First-principles data

r²SCAN+rVV10 gives C11H12ClN3S2 in P-1 an elastic tensor component C45 of 0.6 GPa, an elastic tensor component C46 of -1.2 GPa and an elastic tensor component C56 of -0.3 GPa.
r²SCAN+U predicts that ilmenite-type manganese metastannate in R-3 has an elastic tensor component C11 of 287 GPa, an elastic tensor component C12 of 145 GPa, an elastic tensor component C13 of 100 GPa, an elastic tensor component C33 of 203 GPa, an elastic tensor component C44 of 42.4 GPa and an elastic tensor component C14 of 10.8 GPa.